compound; symmetry; system; functional; remark; result
Pt3SeS5; -; atomically thin sheet; vdW-DF2; doubtful; valence band maximum below the vacuum level 6.4 eV
SrMgAuAg; R3m; (11-20) surface, 11.7 Å film; DFT-HSE06; doubtful: it includes the strain energy of another functional's geometry; surface energy 0.7 J/m²
AlPt7Ge2; I4/mmm; -; DFT-r2SCAN; -; "a-axis length 3.985 Å; length of lattice vector c 19.96 Å; ρ 16.11 g/cm3; mean nearest-neighbor separation 2.563 Å; shortest interatomic contact 2.509 Å"
Zn5CdS2Se4; P1; silver at the zinc position (site 5 of 5), site fraction 1/10; DFT-r2SCAN; -; "computed widest gap in the density of states around E_F 1.599 eV; computed energy gap between occupied and unoccupied states 0.000 eV"
MgCa4S5; Immm; neutral calcium vacancy defect (site 2 of 2), 30-atom supercell, elemental reference states; MACE-MPA-0+D3(BJ) (machine-learned potential); -; formation enthalpy 6.8 eV
3R-CuLaO2; -; germanium at the copper position, site fraction 1/8; DFT-PBEsol; -; "total spin magnetic moment of the cell 1 μ_B; maximum spin magnetic moment on a single atom 0.103 μ_B"
HfCu2BaSe4; I222; -; OFR2; doubtful: it includes the strain energy of another functional's geometry; enthalpy of formation -1.1 eV/atom
Al2GaPAs2; P3m1; cadmium at the gallium position (next to 1 As and 3 P), site fraction 1/8; DFT-PBEsol; -; "computed widest gap in the density of states around E_F 1.161 eV; computed energy gap between occupied and unoccupied states 0.000 eV"
ZrCuP2(1 0 0) slab; P4/nmm; 8.9 Å thin film; DFT-r2SCAN; -; "mean nearest-neighbor separation 2.458 Å; slab thickness between the outermost nuclei 7.258 Å; shortest interatomic contact 2.283 Å"
Nb4TaSe2S2; C2/m; neutral tantalum antisite on the selenium site, 27-atom supercell, elemental reference states; r2SCAN+SOC; doubtful: it includes the strain energy of another functional's geometry; formation enthalpy 4.0 eV
GaIn5Zn2Sr2; Amm2; -; PET-OMat-S (machine-learned potential); -; enthalpy of formation -0.3 eV/atom
Zn8In3MgCa2; P-4m2; -; DFT-PBEsol; doubtful: the cell and its end members may not have kept one structure; mixing energy relative to CaMg2Zn4 and CaIn2Zn4 in the I4/mmm structure -19.04 meV atom⁻¹